DFT results

* Si5C3 [P-43m]: r2SCAN lattice parameter along the a axis 4.645 Å
* Ni2GeSi [Pmc21]: PBEsol lattice parameter along the a axis 3.387 Å, lattice constant b 5.640 Å, c-axis length 5.223 Å, ρ 7.258 g/cm3, mean nearest-neighbour (NN) spacing 2.292 Å, separation of the closest pair of atoms 2.268 Å
* silver indium iodide (AgInI4) [P2/m]: PBE+D3(BJ) lattice parameter along the a axis 6.711 Å, lattice constant b 4.237 Å, c-axis length 7.315 Å, ρ 5.830 g/cm3, mean nearest-neighbour (NN) spacing 2.943 Å, conventional unit cell angle β 90.25 degrees
* barium tantalum oxide (BaTa3O6) [R3m]: PBEsol lattice parameter along the a axis 12.18 Å, c-axis length 2.850 Å